DFT results

We ran HSE06 hybrid DFT on the point defect K_Ba in cubic ReCdBa2O6 (Fm-3m) (substituted fraction x = 1/8) and found that its net spin magnetisation per cell is 3 μ_B and its largest on-site spin moment is 0.600 μ_B.